DFT results

Calculations on a Ga atom (bonded to 5 O; 3.38 Å from the defect) at interstitial H (charge -1; as H on metal; nearest metals Ga at 1.7 Å, In at 2.0 Å, In at 2.7 Å, Ga at 3.1 Å and Ga at 3.1 Å) in a-InGaZnO$_{4}$ (cooling rate 270 K/ps) with LAK on r2SCAN geometries (remark: such values missed their lab check; a learned potential made the glass; usually not the lowest form at this charge) yield a ⁷¹Ga quadrupole coupling constant (C_Q) of 16.4 MHz.

With r2SCAN, we obtain for a Ga atom (bonded to 5 O; 3.44 Å from the defect) at an O vacancy (charge 0; the missing O was bonded to 3 Ga; nearest metals Ga at 1.5 Å, Ga at 1.6 Å, Ga at 2.2 Å, Ga at 3.4 Å and Ga at 3.5 Å) in non-crystalline Ga$_{2}$O$_{3}$ (remark: such values missed their lab check; a learned potential made the glass) a ⁷¹Ga quadrupole coupling constant (C_Q) of 14.7 MHz and an electric-field-gradient (EFG) asymmetry η of 0.69.

With HSE06 on r2SCAN geometries, we obtain for a Ga atom (bonded to 5 O; 3.88 Å from the defect) at an O vacancy holding one H (charge -1; as H on metal; the missing O was bonded to 1 In, 1 Ga and 2 Zn; nearest metals In at 1.8 Å, Zn at 2.0 Å, Zn at 2.3 Å, Ga at 2.7 Å and Ga at 3.5 Å) in amorphous phase of In-Ga-Zn-O with 2:1:1 cation stoichiometry (remark: such values missed their lab check; a learned potential made the glass; it may ionize in a larger cell; metals trap two of the electrons, and in HSE06 such forms are almost never as stable as charge +1) a ⁷¹Ga quadrupole coupling constant (C_Q) of -13.9 MHz.

Calculations on a Ga atom (bonded to 5 O; 3.51 Å from the defect) at an O vacancy holding one H (charge -1; as H on metal; the missing O was bonded to 1 In and 3 Ga; nearest metals Ga at 1.5 Å, Ga at 2.1 Å, Ga at 2.1 Å, In at 2.3 Å and In at 3.5 Å) in amorphous ternary oxide containing indium and gallium in a mole ratio of 1 to 5 with LAK on r2SCAN geometries (remark: such values missed their lab check; a learned potential made the glass; metals trap two of the electrons, and in HSE06 such forms are almost never as stable as charge +1) yield a ⁷¹Ga quadrupole coupling constant (C_Q) of -24.6 MHz.